Within PBE0-D3(BJ), gaseous Mn(nacnac)2 (nacnac: N,N'-dimethyl-2,4-pentanediiminato) is found to have an energy of the quartet relative to the sextet of 81.9 kJ/mol. Within ωB97M(2)//PBE0-D3(BJ), gaseous Mn(dmae)2 (dmae: 2-dimethylaminoethoxo) is found to have an energy of the quartet relative to the sextet of 40.6 kJ/mol.